## gaseous pyrazine⁺, doublet, cation of: pyrazine
ωB97X-D3(BJ) results
Hirshfeld group charge of each CH: 0.26 e
charge on each nitrogen atom by Hirshfeld partitioning: -0.02 e
spin population on each CH group (Hirshfeld): 0.12
Hirshfeld spin population on each N atom: 0.26

## gaseous c-C4H2F4, name: 3,3,4,4-tetrafluorocyclobutene
ωB97X-D3(BJ) results
Hirshfeld group charge of each CH: 0.04 e
Hirshfeld charge on each C atom that bears no H: 0.12 e
charge on each fluorine atom by Hirshfeld partitioning: -0.08 e